PdPtTe4 (001) in #14, 6.6 Å thick layer by HSE06 -> theoretical bandgap energy 0.55 eV